Calculated properties

When RuMo3CN [No. 5] is calculated with optB88-vdW, the density of states N(E) averaged over approximately E_F ± 0.4 eV is 0.666 states/eV per atom.
When Ni2CuMo [No. 139] (on the lattice of MoPtNi2) is calculated with DFT (r2SCAN) (remark: doubtful), the c-axis unscreened plasma energy is 2.598 eV.
When InCdSr [No. 12] is calculated with r²SCAN+SOC, the density of states N(E) averaged over approximately E_F ± 0.2 eV is 0.422 states/eV per atom.
We ran SevenNet-0 (machine-learned potential) on PtPd5 [No. 65] (remark: without LO-TO splitting) and found that its highest optical phonon frequency at Γ is 164 cm^-1.
We ran PET-OMat-S (machine-learned potential) on SrRu2As2 [I4/mmm] and found that its volume is 20 Å3/atom.
When CrAuS2 [No. 166] (+2% biaxial strain in the (10-10) plane, other dimensions held) is calculated with WC, the calculated band-gap energy is 0.7 eV.
We ran r²SCAN+rVV10 on PdHf2Te3Se3 [No. 146] and found that its lowest optical phonon frequency at Γ (imaginary shown as negative) is 54.51 cm^-1.
When BiSbTe2I2 [No. 6] is calculated with optB88-vdW, the heat of formation is -0.5 eV atom⁻¹.
When CrTa5 [No. 123] is calculated with HSEsol, the density of states N(E) averaged over approximately E_F ± 0.2 eV is 0.950 states/eV per atom.
When W2O2ClF5 [No. 12] is calculated with r²SCAN+rVV10, the density of states N(E) averaged over approximately E_F ± 0.4 eV is 0.536 states/eV per atom and the Γ-point frequency of the computational cell's topmost phonon branch is 838.4 cm^-1.
When HgSnS2 [No. 160] is calculated with DFT-PBEsol, the shear sound speed (polycrystalline) is 1.468 km/s and the θ_D from the mean sound velocity is 167.2 K.
Experiment gives unstrained InSb (sphalerite, F-43m) a band gap of 0.17 eV (300 K, direct). When InSb-IV [Cmcm] (+2.4% uniaxial strain along [001]) is calculated with AM05, the calculated band-gap energy is 0.0 eV.